Computed values

formula; space group; system; method; remark; magnetization M [μB per atom]
L12 Fe3Ga; Pm-3m; -; mBEEF; -; 1.82
Ta4Mo; -; (001) film, about 8 Å thick ({100} on the underlying cubic axes), with Zr for the outermost Ta; rVV10; -; 0.06
Cr3Au5; Cmmm; -; HSE06; not the ground state; 1.71
Ga4Cr2Sc; #139; -; PBEsol+SOC; -; 0.07